[HSE06] hexagonal Zr₃Pt₂LiZn₃ (P-62m) (remark: doubtful: it includes the strain energy of another functional's geometry): heat of formation = -0.69 eV/atom
[PET-OMat-S (machine-learned potential)] cubic V₆ZnSb (Pm-3): heat of formation = -0.05 eV/atom